First-principles data

Compound	Space group	System	Method	Remark	Result
Al2Ru	Fddd	strontium at the ruthenium position (Sr_{Ru}), 1-in-8 replacement	PBEsol	doubtful	net spin moment of the cell 0.179 μB; largest spin moment on one atom 0.015 μB
BeS3Te2Zn4	R3m	silver at the zinc position (Ag_{Zn}) (site 3 of 4), 6.25% Ag-doped	r2SCAN+D4	doubtful: the moment doesn't fit the electron count, so bands are partly filled on this k-mesh	net spin moment of the cell 0.556 μB; largest spin moment on one atom 0.087 μB
AgCrFO3	C2/m	nitrogen at the oxygen position (N_{O}) (1-fold site), 16.7% N-doped	mTASK	-	net spin moment of the cell 1 μB; largest spin moment on one atom 0.578 μB
CdGe2O7Sn	Imma	silver at the cadmium position (Ag_{Cd}), 1-in-4 replacement	optB88-vdW	-	net spin moment of the cell 1 μB; largest spin moment on one atom 0.394 μB
silver aluminum telluride	I-42d	chromium at the aluminum position (Cr_{Al}), 1-in-10 replacement	PBEsol	-	net spin moment of the cell 3 μB; largest spin moment on one atom 3.173 μB
mercury(II) oxide	P3_221	arsenic at the oxygen position (As_{O}), 1-in-12 replacement	r2SCAN+D3(BJ)	-	net spin moment of the cell 1 μB; largest spin moment on one atom 0.332 μB
ordered Mg0.25Cd0.5Zn0.25Se	P3m1	bismuth at the selenium position (Bi_{Se}) (next to 3 Mg and 1 Zn), 1-in-16 replacement	LDA	doubtful: the moment doesn't fit the electron count, so bands are partly filled on this k-mesh	net spin moment of the cell 0.775 μB; largest spin moment on one atom 0.183 μB
Fe2Nb	Fd-3m	copper at the iron position (Cu_{Fe}), 1-in-16 replacement	HSEsol	doubtful	net spin moment of the cell 36.16 μB
GaS6Y3	Cmc2_1	tin at the gallium position (Sn_{Ga}), 1-in-4 replacement	TM	-	net spin moment of the cell 1 μB; largest spin moment on one atom 0.195 μB
AtBr3Tl4	Cmmm	zinc at the thallium position (Zn_{Tl}) (next to 2 At and 4 Br), 1-in-16 replacement	PBEsol	doubtful: the moment doesn't fit the electron count, so bands are partly filled on this k-mesh	net spin moment of the cell 0.553 μB; largest spin moment on one atom 0.200 μB
GaGeNaO4	I-4	nitrogen at the oxygen position (N_{O}), 1-in-20 replacement	PBEsol	-	net spin moment of the cell 1 μB; largest spin moment on one atom 0.656 μB
Al2Co2Ti	I4/mmm	hafnium at the titanium position (Hf_{Ti}), 1-in-5 replacement	WC	-	net spin moment of the cell 12.98 μB; largest spin moment on one atom 1.307 μB
Cs3F7Ge	P4/mbm	neutral cesium self-interstitial (Cs_{i}), 44-site supercell	PBEsol	-	net spin moment of the cell 1 μB; largest spin moment on one atom 0.228 μB
B-vanadium(V) oxide	C2/c	rhenium at the vanadium position (Re_{V}), 1-in-8 replacement	r2SCAN	-	net spin moment of the cell 2 μB; largest spin moment on one atom 0.607 μB
ordered InP0.75Sb0.25	Pmm2	iron at the indium position (Fe_{In}) (next to 2 P and 2 Sb), 1-in-16 replacement	r2SCAN+rVV10	-	net spin moment of the cell 3.016 μB; largest spin moment on one atom 2.951 μB
TiSn2Pt2Se10	P3m1	Sb substituting for Pt (site 1 of 2), 1 in 6	GAM	doubtful	net spin moment of the cell 0.437 μB; largest spin moment on one atom 0.053 μB